NiMnP [#189] by DFT-LDA (remark: doubtful) → density of states within about 0.2 eV of the Fermi level 0.695 states/eV per atom
Ti2NbGe6 [C222], -1% biaxial strain in the (010) plane by DFT (PBEsol) → density of states within about 0.2 eV of the Fermi level 0.337 states/eV per atom
PbAuO2 [#194] by TPSS → density of states within about 0.2 eV of the Fermi level 0.358 states/eV per atom
MoNbN2 [#164] by revTPSS → density of states within about 0.2 eV of the Fermi level 0.401 states/eV per atom